Within PBEsol+DMFT at 600 K, paramagnetic, ZnNiRuO4 (Imma, no. 74) (double counting: following, bands: pbesol, kelvin: 600) is found to have a gap of the paramagnet by DMFT of 0.5 eV, a paramagnet's largest lasting local moment along one axis by DMFT of 1.85 μB and a largest instantaneous local moment along one axis by DMFT of 2.07 μB. Al3MoO6 (Ia-3) (double counting: following, bands: r2scan, kelvin: 600) was studied in r²SCAN+DMFT at 600 K, paramagnetic, where its gap of the paramagnet by DMFT equals 2.7 eV, its paramagnet's largest lasting local moment along one axis by DMFT equals 2.82 μB and its largest instantaneous local moment along one axis by DMFT equals 2.97 μB.